[r²SCAN] KTlCrO4 in Cmcm: energy above the convex hull = 31 meV atom⁻¹, cohesive energy = 4.36 eV/atom, density = 4.63 g/cm³, formation energy with SOC = -1.789 eV/atom